* Co$_5$NiTi$_6$ (space group Immm, orthorhombic): EAM (force field) (remark: without LO-TO splitting) ω$_{max}$(Γ) 302 1/cm
* AsPRb$_2$Zn$_2$ (space group P3m1, trigonal): PBEsol (remark: without LO-TO splitting) ω$_{max}$(Γ) 276 1/cm